β-silicon nitride was studied in DFT-LDA (remark: doubtful: it includes the strain energy of another functional's geometry), where its ΔE relative to P31c equals -2.31 meV per atom.
Sn3N4 (P63) was studied in PBE+D3 (remark: doubtful: it includes the strain energy of another functional's geometry), where its ΔE relative to P31c equals -5.58 meV per atom.
beta-Ge3N4 (P63/m) (started as P63) was studied in DFT (PBEsol), where its ΔE relative to P31c equals 2.03 meV per atom.